Simulation summary

According to DFT-PBEsol, a 2D sheet of HfSeTe (remark: doubtful) has a work function φ of 4.81 eV.
At the DFT-PBEsol level, a (1 0 0)-oriented surface of ZrMoIr2Si2 [Pmn2_1, no. 31] (t_film = 3.8 Å) shows a work function φ of 4.55 eV.
At the DFT-PBE level, the (010) surface of Rb2NiTe2 [Immm] (16.3 Å film) shows a work function φ of 3.55 eV.
Experimentally, ZrN (Fm-3m) has a work function of 3.9 eV. At the vdW-DF level, a (0 0 1)-oriented surface of B1 ZrN (t_film = 13.8 Å) shows a work function φ of 2.16 eV.
In experiments on TiSi2 (Fddd), the work function is 3.95 eV. According to DFT-PBEsol, a (0 0 1)-oriented surface of C54-TiSi2 (t_film = 4.2 Å) has a work function φ of 4.05 eV.
At the rev-vdW-DF2 level, a sheet of NbWS4 [Pmma] (2 layers) shows a work function φ of 6.12 eV.
At the DFT-PBE level, a sheet of TiSnSe4 shows a work function φ of 5.72 eV.
According to DFT (r2SCAN), a (0 1 0)-oriented surface of ordered W0.5Mo0.5Ge0.5Si1.5 [Amm2, no. 38] (t_film = 9.2 Å) has a work function φ of 4.26 eV.
At the DFT-PBEsol level, a (0 1 0)-oriented surface of ordered Zr0.5Ti0.5N [Pmmn, no. 59] (t_film = 8.8 Å) shows a work function φ of 2.48 eV.
When VO2 (P21/c) is measured, the work function is 4.81 eV. According to DFT-PBE, a (0 0 1)-oriented surface of rutile VO2 (t_film = 4.3 Å) has a work function φ of 4.94 eV.
According to DFT-PBEsol, the (110) surface of C11b Cr2Al [I4/mmm] (8.3 Å film) has a work function φ of 4.96 eV.
At the DFT-PBE level, a (1 0 0)-oriented surface of TaWGe2Si2 [C2/m, no. 12] (t_film = 12.3 Å) shows a work function φ of 4.24 eV.
According to DFT (LDA), a sheet of TiSn2Se6 [C2/m] (2 layers) has a work function φ of 5.83 eV.
At the DFT (r2SCAN) level, a (001) film of Si (about 10 Å thick, with Pb for the outermost Si) shows a work function φ of 3.76 eV.
At the DFT-PBE level, a (0 1 0)-oriented surface of TiVO4 [Cmmm, no. 65] (t_film = 13.2 Å) shows a work function φ of 5.39 eV.
At the DFT-PBEsol level, a (11-20)-oriented surface of ZrTi2NbN4 [R3m, no. 160] (t_film = 6.1 Å) shows a work function φ of 3.21 eV.
At the DFT-PBEsol level, a (1 0 0)-oriented surface of ThBi2 [P4/nmm, no. 129] (t_film = 4.5 Å) shows a work function φ of 4.67 eV.
At the DFT-PBEsol level, a (0 0 1)-oriented surface of CoIr2 [C2/c, no. 15] (t_film = 4.3 Å) shows a work function φ of 5.41 eV.
At the DFT-PBE level, a (1 0 0)-oriented surface of ε-AuSn2 (t_film = 10.6 Å) shows a work function φ of 4.22 eV.
According to DFT (LDA), a (100) surface slab of HfSi (thickness ≈ 14 Å) has a work function φ of 3.06 eV.
According to DFT-PBE, a (1 0 1)-oriented surface of Ir2ZnB2 [I4/mmm, no. 139] (t_film = 5.8 Å) has a work function φ of 4.59 eV.
According to DFT-PBEsol, a (1 0 0)-oriented surface of Cu2As [P4/nmm, no. 129] (t_film = 5.6 Å) has a work function φ of 4.83 eV.
According to DFT (LDA), the (010) surface of TaNbAsP [Imm2] (6.8 Å film) has a work function φ of 4.94 eV.
Experimentally, Zn (P63/mmc) has a work function of 4.27 eV (approximate, photoelectric threshold). At the DFT-PBE level, the (10-10) surface of hcp Zn [P63/mmc] (13.8 Å film) shows a work function φ of 4.07 eV.